Calculated properties

| Formula | System | Method | Remark | Intrinsic coercive field from the maximum slope of the switching path, forward [MV/cm] | Intrinsic switching field from the maximum slope of the energy path, backward [MV/cm] |
|---|---|---|---|---|---|
| ferroelectric orthorhombic ZrO2 (space group Pca21) with 6.25% of the anion sites occupied by S | homogeneous switching via polar/spacer layer exchange, stress-free Zr32O60S4 cell | DFT-LDA | the same calculation in r2SCAN+rVV10 missed its lab check; real films switch at far lower fields | 15.1 | 9.5 |
| polar orthorhombic (Pca21) ZrO2 with Sn on 6.25% of the cation sites | biaxially strained (+2%) (001) film, single Zr30Sn2O64 SQS, coherent polarization reversal, O-crossing path through Pbcm (cation planes traversed) | GGA-PBEsol | the same calculation in r2SCAN+rVV10 missed its lab check; real films switch at far lower fields | 13.9 | 13.9 |
| wurtzite ZnO doped with 8.33% Ca on the cation sites | (0001) layer under equibiaxial strain of +2%, one Zn44Ca4O48 special quasi-random cell, domain-wall-free polarity inversion through the h-BN-like layered structure | GGA-PBEsol | the same calculation in r2SCAN+rVV10 missed its lab check; real films switch at far lower fields | 17.3 | 17.5 |
| ferroelectric orthorhombic HfO2 (space group Pca21) with 3.12% of the anion sites occupied by Se | zero stress, Hf32O62Se2 supercell, homogeneous switching via Pbcm with O atoms crossing the cation planes | DFT-LDA | the same calculation in r2SCAN+rVV10 missed its lab check; real films switch at far lower fields | 13.8 | 13.7 |
| cation-codoped polar orthorhombic HfO2 containing Ca (6.25% of cation sites) and W (6.25% of cation sites) | unstressed, a single quasi-random Hf28Ca2W2O64 supercell, uniform P reversal in which polar and spacer layers trade places | GGA-PBEsol | the same calculation in r2SCAN+rVV10 missed its lab check; another path to the same state is lower; real films switch at far lower fields | 11.1 | 12.2 |
| cation-codoped polar orthorhombic HfO2 containing Sr (6.25% of cation sites) and Mo (6.25% of cation sites) | no applied stress, one quasirandom Hf28Sr2Mo2O64 supercell, single-domain homogeneous reversal, Pbcm-mediated, O crossing from one side of the cation planes to the other | r2SCAN+rVV10 | this method missed its lab check; real films switch at far lower fields | 17.0 | 16.1 |
| wurtzite AlN with Li on 2.08% of the cation sites and Ti on 4.17% of the cation sites | stress-free, one quasi-random Al45Ti2LiN48 cell, uniform polarization reversal through the layered hexagonal structure | DFT-LDA | the same calculation in r2SCAN+rVV10 missed its lab check; real films switch at far lower fields | 22.0 | 22.0 |
| polar orthorhombic Hf0.5Zr0.5O2 (space group 29) with cation-site Ga at 12.5% and compensating O vacancies on 3.12% of the O sublattice | biaxially strained (-2%) (001) film, single Hf14Zr14Ga4O62 SQS, coherent polarization reversal, O-crossing path through Pbcm (cation planes traversed) | DFT-LDA | the same calculation in r2SCAN+rVV10 missed its lab check; includes an atom's hop to another site; real films switch at far lower fields | 13.8 | 11.6 |